Simulation summary

amorphous InGaZnO4 of low density (4.75 g/cm³), O atom (neighbours Zn at 1.83 Å (which has 3 O), In at 2.15 Å (6 O), In at 2.20 Å (6 O)), defect-free, quenched sample 8 by LAK ΔSCF on r²SCAN geometries (remark: not checked against measurements; a learned potential made the glass) => O 1s core-level binding energy shift relative to the O average in the defect-free film -0.91 eV
bare Ru(0001), O atom (bonded to C, and to 2 Ru of the surface) of intact adsorbed MeCHO, coverage 0.99 per nm² by RPBE ΔSCF on r²SCAN+rVV10 geometries (remark: not checked against measurements; at best metastable, as a reacted form is lower) => core-level O 1s binding-energy shift (relative to O bonded to C in gaseous MeCHO, after adding the adsorbate-free surface's work function) -2.59 eV
zinc oxide, Ga-for-Zn substitution paired with the Zn vacancy, charge -1, atom: O with 3 Zn at 1.88 to 1.89 Å, 2.1 Å from the defect by HSE06 ΔSCF on r²SCAN geometries (remark: such values missed their lab check) => O 1s core-level shift (CLS) referenced to the ideal bulk crystal -1.53 eV
amorphous 1:1:2 indium-gallium-zinc oxide, O atom (neighbours Zn at 1.98 Å (which has 3 O), In at 2.08 Å (6 O), In at 2.16 Å (6 O); 3.37 Å from the defect) at an O vacancy (charge 0; the missing O was bonded to 1 In and 2 Zn; nearest metals In at 1.8 Å, Zn at 1.8 Å, Zn at 2.2 Å, Zn at 2.8 Å and In at 3.4 Å) by HSE06 ΔSCF on r²SCAN geometries (remark: not checked against measurements; a learned potential made the glass) => O 1s core-level binding energy shift relative to the O average in the defect-free film -1.13 eV
β-Si3N4(0001) with 6.0 NH2 and 6.0 NH per nm², O atom (bonded to N and Si of the surface) of reacted atomic O (turned into H2NO (with NH2 from the slab, on Si)), coverage 0.67 per nm² by r²SCAN ΔSCF on r²SCAN+rVV10 geometries (remark: not checked against measurements; other products may be lower) => O 1s BE shift from O with 2 bonded H neighbors in H₂O vapor -3.51 eV, O 1s CLS in the initial-state approximation, relative to O bonded to 2 H in an isolated H₂O molecule -0.44 eV, screening contribution to the O 1s binding energy shift with respect to O bound to 2 H atoms in gaseous H₂O -3.07 eV
bare Mo(110) surface, O atom (bonded to H and C, and to Mo of the surface) of intact adsorbed EtCOOH, surface coverage 0.89 nm⁻² by r²SCAN ΔSCF on r²SCAN+rVV10 geometries (remark: not checked against measurements) => core-level O 1s binding-energy shift (relative to O bonded to H and C in gaseous EtCOOH, after adding the adsorbate-free surface's work function) -1.90 eV, initial-state part of the O 1s shift (relative to O bonded to H and C in gaseous EtCOOH, after adding the adsorbate-free surface's work function) 1.30 eV, final-state (screening) part of the O 1s shift (relative to O bonded to H and C in gaseous EtCOOH, after adding the adsorbate-free surface's work function) -3.20 eV
amorphous InZnO_x (In/Zn = 1/3), O atom (neighbours Zn at 1.94 Å (which has 4 O), Zn at 2.00 Å (4 O), In at 2.12 Å (6 O), In at 2.15 Å (6 O)), non-defective cell, melt-quench realization 4 by LAK ΔSCF on r²SCAN geometries (remark: not checked against measurements; a learned potential made the glass) => O 1s core-level binding energy shift relative to the O average in the defect-free film 0.19 eV
amorphous 3:1:2 indium-gallium-zinc oxide, O atom (neighbours Zn at 1.86 Å (which has 4 O), Zn at 1.90 Å (4 O), In at 2.07 Å (5 O); 3.94 Å from the defect) at an O vacancy holding two H (charge 0; as two H on metals; the missing O was bonded to 1 In, 1 Ga and 2 Zn; nearest metals Zn at 1.9 Å, Ga at 1.9 Å, Zn at 2.2 Å, In at 2.8 Å and Ga at 3.4 Å) by HSE06 ΔSCF on r²SCAN geometries (remark: not checked against measurements; a learned potential made the glass) => O 1s core-level binding energy shift relative to the O average in the defect-free film -0.61 eV
SiO₂(101) (α-cristobalite, OSiMe3: 2.4 nm⁻², OH: 2.4 nm⁻²), O atom (in O3; bonded to 2 O) of reacted O3 (turned into CH3O3 (with CH3 from the slab, on Si)), surface coverage 0.61 nm⁻² by PBEsol ΔSCF on r²SCAN+rVV10 geometries (remark: not checked against measurements; one of several forms of this termination; other products may be lower; less sure, as electrons probably drifted into a level that the hole pulls down) => O 1s core-level shift (CLS) from O bonded to O in the free O₃ molecule -1.94 eV
alpha-alumina, F-for-O substitution paired with H in an interstitial position, charge 0, atom: O with 4 Al at 1.89 to 2.02 Å, 2.6 Å from the defect by PBEsol ΔSCF on r²SCAN geometries (remark: such values missed their lab check) => O 1s core-level shift (CLS) referenced to the ideal bulk crystal 0.21 eV
amorphous 2:1:1 indium-gallium-zinc oxide, O atom (neighbours Zn at 2.07 Å (which has 4 O), In at 2.15 Å (5 O), In at 2.26 Å (5 O), In at 2.35 Å (6 O)), non-defective cell, melt-quench realization 5 by r²SCAN ΔSCF (remark: not checked against measurements; a learned potential made the glass) => O 1s core-level binding energy shift relative to the O average in the defect-free film -0.08 eV
TiN(001)/m-ZrO₂(010)/TiN(001) stack with 5.5 extra O atoms per nm², O atom (bonded to 1 Ti at 1.78 Å and 1 Zr at 2.04 Å with an angle of 149°; 2.0 Å from the defect's centre; 2.0 Å into the monoclinic ZrO2(010) from the electrode's outer plane) at a Ti vacancy (in the electrode's outer plane) in a stack by r²SCAN ΔSCF (remark: atoms' shifts narrowly missed their lab check; one small model of the interface; includes a wider rearrangement of the stack; atoms move off their sites) => O 1s core-level shift (CLS) referenced to the same atom in the defect-free cell 0.40 eV